First-principles data

Task: estimate the RPBE result for a (101) slab of LuMnRu (Imma) (remark: on (101), C next to Lu and Mn, O to Lu, at a higher saddle than the lowest, with the bond at 1.28 Å).
Answer: transition-state energy for splitting CO in RPBE -1.30 eV